DFT results

OH-terminated α-cristobalite SiO₂(101) with 4.9 single Si-OH groups per nm², band of the Si-O stretch of OH bonded to Si (mixed with the bend of OH bonded to Si; motion of the slab's own bonds; 5 modes per cell) at the reacting site before the step Hf-O-H* + AlMe3 → Hf-O-AlMe2* + CH4 (earlier: HfCl4 binds at O-H and loses Cl as HCl, then H2O replaces the grafted group's Cl with OH, releasing HCl (three times)), 1.6 nm² supercell
functional: DFT (PBEsol)
remark: not checked against measurements; rough, from few k-points
total in-plane IR intensity per cell (both components added): 450 km/mol